First-principles data

crystal; space group; system; method; formation energy per atom [eV per atom]
KMo3O8; C2/c; -; r2SCAN+U; -2.1
SnVO₃F; P2₁; -; r2SCAN+rVV10; -2.5
nickel tungsten oxide (Ni₂WO₆); P3̄; -; r2SCAN+U; -1.5
TmCrGe; Amm2; -; r²SCAN; -0.6
K2NaLiNb4O8; P3m1; -; r2SCAN+rVV10; -2.5
zirconium aluminum antimonide (Zr₂AlSb₂); Imm2; -; r2SCAN+rVV10; -0.7
Zn₂OSe; P4₁2₁2; -; r2SCAN+rVV10; -1.1
calcium niobium oxide (Ca₃NbO₆); P2₁; -; r²SCAN; -3.0
thallium ytterbium zinc chloride (TlYbZnCl₇); P1̄; -; r²SCAN; -1.6
ScFe2Al4; I4/mmm; -; revTPSS; -0.3
MnBe; P4/mmm; no spin; r²SCAN; 0.3
nickel indium carbide (NiIn₄C₂); P3̄; -; r²SCAN; -0.1
LaCoGe2; Cmcm; -; r²SCAN; -0.7
GaP₃N₆; P2₁/c; -; r2SCAN+rVV10; -0.6
BeSc₂SiO₆; P2₁/c; -; r²SCAN; -3.2
MgHfMn₂ intermetallic; Pmc2₁; -; r²SCAN; -0.1
BiAlRuTe5; Cm; -; r2SCAN+rVV10; -0.2
barium iron sulfide (BaFe₂S₄); I422; -; r²SCAN; -1.2
ScHf(CN₂)₂N; Cc; -; r2SCAN+rVV10; -0.9
PtVSbS₆; P1̄; -; r2SCAN+rVV10; -0.6
TiNb₂Fe₄Al intermetallic; P4/mmm; -; PBEsol; -0.3
manganese thorium oxide (Mn₂ThO₆); P3̄1m; -; r2SCAN+U; -2.7
yttrium molybdenum nitride (YMo₂N₃); P3̄1m; -; r²SCAN; -1.0
lanthanum gallium phosphide (La₃GaP₄); P2₁/m; -; r2SCAN+rVV10; -1.4
ThMnSiH; P4/nmm; -; r²SCAN; -0.6
yttrium magnesium gold oxide (YMgAuO₃); C2/m; -; r²SCAN; -2.5
zirconium niobium tin arsenide (Zr₃Nb₂Sn₂As); P4/mmm; -; r²SCAN; -0.7
SrYPd₂Bi₃ intermetallic; Pm; -; r²SCAN; -0.8
barium iron oxide (Ba₂Fe₃O₇); R3m; -; HSE06; -2.1
copper tungsten oxide (CuWO₃); P1̄; -; r²SCAN; -1.8
Mg₃NTe₂; Pmm2; -; r2SCAN+rVV10; -0.9
Rb₂Na₂InTi₄SbTe₈; Cm; -; r²SCAN; -0.9